Simulation summary

Q: What does MS1 give for LaB4C4 (P-6m2) (-1.2% biaxial strain in the (0001) plane)?
A: The density of electronic states g(E) within roughly 0.2 eV on either side of the Fermi level is 0.403 states/eV per atom, the energy relative to the unstrained structure is 6.812 meV atom⁻¹ and the mean in-plane stress σ∥ (positive = tensile) is -6.995 GPa.

Task: estimate the PET-OMAD-S (machine-learned potential) result for cubic TiBi (P2_13).
Answer: compression modulus 90 GPa

Task: estimate the HSE06@PBE result for monoclinic Ga3Al5As8 (Cm) (uniaxial strain ∥ [001]: +1.5%).
Answer: calculated lowest direct band-gap energy E_dir 1.708 eV

Task: estimate the DFT (r2SCAN) result for Si3TeO8 (C2).
Answer: V/N 13.9 Å3/atom